Simulation summary

Crystal; Symmetry; Method; Calculated VBM–CBM gap [eV]; measured
IrP2; P21/c; evGW0; 1.2; optical gap = 1.0 eV (arsenopyrite, powder, 295 K, approximate, diffuse reflectance)
orthorhombic ordered SnAs1.5P0.5; Pbam; DFT-HSE06; 1.1; -
trigonal BaLa2GeTe2; P-3m1; DFT-HSE06; 0.3; -
AlN; Fm-3m; r2SCANh; 6.3; AlN (P63mc): band gap = 6.28 eV
tetragonal VOCl; I4/m; r2SCAN+U; 0.9; VOCl (Pmmn): band gap = 2.0 eV
Hf7Ni3; P63mc; DFT-r2SCAN; 0.0; -
monoclinic CsMoOBr2F3; C2/m; rev-vdW-DF2; 1.3; -
Cu5AgAl6Si11P20Se4; P1; DFT-HSE06; 2.0; -
4H-Si; P6_3/mmc; DFT-r2SCAN; 0.8; Si (phase not stated): band gap = 1.17 eV (near 0 K)
MnNi4Al2Ge; R-3m; DFT-r2SCAN; 0.0; -
orthorhombic Ti5Sn2H8; Cmmm; DFT-r2SCAN; 0.0; -
monoclinic CaGe5P6Se17S; Pc; r2SCAN+rVV10; 1.9; -